Computed values

bare W(110), surface W atom (bonded to H and 10 W, and to C of the adsorbate; level with the adsorbate-free surface's top heavy atom; one of 2 alike) beside reacted EtI (split into C2H5 (on W) and I (on W)), coverage 0.88 per nm²; RPBE ΔSCF on r2SCAN+rVV10 geometries (remark: its lab check passed, but had no case like this; other products may be lower); core-level W 4f7/2 binding energy (from the Fermi level, calibrated to one measured line) 31.22 eV; core-level W 4f7/2 binding-energy shift (relative to the substrate's own line) -0.17 eV